| Compound | Symmetry | Case | Method | Maximum dynamically screened moment of a d shell in the paramagnetic state [μB] | Maximum equal-time d-shell moment [μB] |
|---|---|---|---|---|---|
| Mg$_{14}$CrGa | P$\bar{6}$m2 | $\mathrm{Ga_{i}}^{0}$ center, supercell size: 32 atoms | PBEsol+DMFT | 4.047 | 4.144 |